Simulation summary

crystal	symmetry	system	functional	result
RhPtPd4	-	(001) surface slab, about 13 Å thick (on the ordered crystal's own axes), with Ni for the outermost Pd	DFT (PBEsol)	net spin moment 0.5 μB per atom
W5MoIr5Cu	Pm, monoclinic	point defect Ta_W (site 5 of 5), 1 in 10	DFT (PBEsol)	mean density of states in a window of roughly ±0.4 eV centred on E_F 0.606 states/eV per atom